compound  system  method  remark  result
baddeleyite-type hafnia  Al-vacancy pair (Al_Hf–V_O), at the O site with 4 Hf neighbors (average distance 2.20 Å), spin moment 1 μB in the 0 charge state and 0 μB in the -1 charge state, with the 0 charge state in a metastable structure  hybrid DFT (HSE06)  such energies were too low in their lab check  vertical luminescence energy for conduction-band electron capture, initial defect charge 0 0.58 eV; E_abs for electron photoemission to the conduction band from q = -1 (vertical) 2.59 eV
cubic diamond (carbon)  substitutional Na (Na_C), total magnetic moment 1 μB for q = -2 and 0 μB for q = -3  hybrid DFT (HSE06)  an unsure charge correction; such energies were too low in their lab check  vertical luminescence energy for conduction-band electron capture, initial defect charge -2 0.39 eV; E_abs for electron photoemission to the conduction band from q = -3 (vertical) 0.60 eV; vertical emission energy for radiative hole capture at charge state -3 4.69 eV; vertical hole photoionization energy of the defect in charge state -2 4.91 eV
gallium(III) nitride (GaN)  Li-O pair (Li_Ga–O_N), total magnetic moment 2 μB for q = +1 and 1 μB for q = 0  HISS  such values missed their lab check  vertical luminescence energy for conduction-band electron capture, initial defect charge +1 2.55 eV; vertical hole photoionization energy of the defect in charge state +1 1.51 eV